First-principles data

r2SCAN+SOC run on ScTe [P63/mmc], -0.8% biaxial strain in the (0001) plane finished: density of states N(E) averaged over approximately EF ± 0.2 eV = 0.595 states/eV per atom, energy relative to the unstrained structure = 0.858 meV/atom, direction-averaged in-plane stress σip (positive for tension) = -0.695 GPa
DFT (r2SCAN) run on In2K3RbSb2 [Pm], on the lattice of K3RbAg2Sb2 finished: density of states N(E) averaged over approximately EF ± 0.2 eV = 0.471 states/eV per atom
vdW-DF2 run on INSn [P4/nmm], on the lattice of CeNI finished: density of states N(E) averaged over approximately EF ± 0.2 eV = 0.982 states/eV per atom
WC run on CrTi2 [Cmcm], +2.4% uniaxial strain along [010] finished: density of states N(E) averaged over approximately EF ± 0.2 eV = 1.539 states/eV per atom